Ge3Rh4SbSr2 [P-4m2] was studied in DFT-r2SCAN, where its states at the Fermi level per eV per atom of its element (Sr 4d) equals 0.40, its states at the Fermi level per eV per atom of its element (Rh 4d) equals 0.50, its states at the Fermi level per eV per atom of its element (Ge 4s) equals 0.046, its states at the Fermi level per eV per atom of its element (Ge 4p) equals 0.37, its states at the Fermi level per eV per atom of its element (Sb 5s) equals 0.033 and its states at the Fermi level per eV per atom of its element (Sb 5p) equals 0.46.
Within DFT-r2SCAN, Cu3Ge4IrY2 [P-4m2] is found to have a states at the Fermi level per eV per atom of its element (Y 4d) of 0.50, a states at the Fermi level per eV per atom of its element (Ir 5d) of 0.60, a states at the Fermi level per eV per atom of its element (Cu 3d) of 0.11, a states at the Fermi level per eV per atom of its element (Ge 4s) of 0.053 and a states at the Fermi level per eV per atom of its element (Ge 4p) of 0.26.
CuIr6Ru [P4/mmm] was studied in DFT-r2SCAN, where its states at the Fermi level per eV per atom of its element (Ru 4d) equals 0.95, its states at the Fermi level per eV per atom of its element (Ir 5d) equals 1.02 and its states at the Fermi level per eV per atom of its element (Cu 3d) equals 0.65.
Within DFT-r2SCAN, CaGa4Pt2 [Pnma] is found to have a states at the Fermi level per eV per atom of its element (Ca 3d) of 0.33, a states at the Fermi level per eV per atom of its element (Pt 5d) of 0.22, a states at the Fermi level per eV per atom of its element (Ga 4s) of 0.071 and a states at the Fermi level per eV per atom of its element (Ga 4p) of 0.34.
Ir2SiTa [Cmcm] was studied in DFT-r2SCAN, where its states at the Fermi level per eV per atom of its element (Ir 5d) equals 0.43, its states at the Fermi level per eV per atom of its element (Ta 5d) equals 0.28 and its states at the Fermi level per eV per atom of its element (Si 3p) equals 0.14.
Within DFT-r2SCAN, As3Ba2GaPd4 [P-4m2] is found to have a states at the Fermi level per eV per atom of its element (Ba 5d) of 0.52, a states at the Fermi level per eV per atom of its element (Pd 4d) of 0.44, a states at the Fermi level per eV per atom of its element (Ga 4s) of 0.13, a states at the Fermi level per eV per atom of its element (Ga 4p) of 0.72, a states at the Fermi level per eV per atom of its element (As 4s) of 0.049 and a states at the Fermi level per eV per atom of its element (As 4p) of 0.66.
Ge2La4Te [I-42d] was studied in DFT-r2SCAN, where its states at the Fermi level per eV per atom of its element (La 5d) equals 1.17, its states at the Fermi level per eV per atom of its element (La 4f) equals 0.11, its states at the Fermi level per eV per atom of its element (Ge 4s) equals 0.009, its states at the Fermi level per eV per atom of its element (Ge 4p) equals 0.17, its states at the Fermi level per eV per atom of its element (Te 5s) equals 0.009 and its states at the Fermi level per eV per atom of its element (Te 5p) equals 0.082.
Al3Ge2Mg3Pt [P-62m] was studied in DFT-r2SCAN, where its states at the Fermi level per eV per atom of its element (Pt 5d) equals 0.042, its states at the Fermi level per eV per atom of its element (Al 3p) equals 0.18, its states at the Fermi level per eV per atom of its element (Ge 4s) equals 0.008 and its states at the Fermi level per eV per atom of its element (Ge 4p) equals 0.37.
Ca2Y2Pt3 [R-3m] was studied in DFT-r2SCAN, where its states at the Fermi level per eV per atom of its element (Ca 3d) equals 0.46, its states at the Fermi level per eV per atom of its element (Y 4d) equals 0.86 and its states at the Fermi level per eV per atom of its element (Pt 5d) equals 0.12.
Al8LaSr3 [R3m] was studied in DFT-r2SCAN, where its states at the Fermi level per eV per atom of its element (Sr 4d) equals 0.39, its states at the Fermi level per eV per atom of its element (La 5d) equals 0.61, its states at the Fermi level per eV per atom of its element (La 4f) equals 0.069 and its states at the Fermi level per eV per atom of its element (Al 3p) equals 0.28.
AuCu15Zn4 [P4/mmm] was studied in DFT-r2SCAN, where its states at the Fermi level per eV per atom of its element (Cu 3d) equals 0.086, its states at the Fermi level per eV per atom of its element (Au 5d) equals 0.075 and its states at the Fermi level per eV per atom of its element (Zn 3d) equals 0.006.
CoSnY4 [C2/c] was studied in DFT-r2SCAN, where its states at the Fermi level per eV per atom of its element (Y 4d) equals 0.62, its states at the Fermi level per eV per atom of its element (Co 3d) equals 0.32, its states at the Fermi level per eV per atom of its element (Sn 5s) equals 0.019 and its states at the Fermi level per eV per atom of its element (Sn 5p) equals 0.30.
Within DFT-r2SCAN, Al7PdSr2 [P-4m2] is found to have a states at the Fermi level per eV per atom of its element (Sr 4d) of 0.39, a states at the Fermi level per eV per atom of its element (Pd 4d) of 0.20 and a states at the Fermi level per eV per atom of its element (Al 3p) of 0.28.
Within DFT-r2SCAN, AuCoLa4 [C2/c] is found to have a states at the Fermi level per eV per atom of its element (La 5d) of 1.03, a states at the Fermi level per eV per atom of its element (La 4f) of 0.099, a states at the Fermi level per eV per atom of its element (Co 3d) of 0.32 and a states at the Fermi level per eV per atom of its element (Au 5d) of 0.085.
LaPdAgSn2 [P4/nmm] was studied in DFT-r2SCAN, where its states at the Fermi level per eV per atom of its element (La 5d) equals 0.52, its states at the Fermi level per eV per atom of its element (La 4f) equals 0.11, its states at the Fermi level per eV per atom of its element (Pd 4d) equals 0.19, its states at the Fermi level per eV per atom of its element (Ag 4d) equals 0.057, its states at the Fermi level per eV per atom of its element (Sn 5s) equals 0.047 and its states at the Fermi level per eV per atom of its element (Sn 5p) equals 0.36.
SrAg2Sn2 [C2/m] was studied in DFT-r2SCAN, where its states at the Fermi level per eV per atom of its element (Sr 4d) equals 0.29, its states at the Fermi level per eV per atom of its element (Ag 4d) equals 0.066, its states at the Fermi level per eV per atom of its element (Sn 5s) equals 0.043 and its states at the Fermi level per eV per atom of its element (Sn 5p) equals 0.47.